DFT results

## Ba2CdSiF2 in P63/mmc
derived from HSE06 and from an estimate of the branch point (r2SCAN+rVV10) results
shifted branch-point energy relative to the valence band maximum: -1.210 eV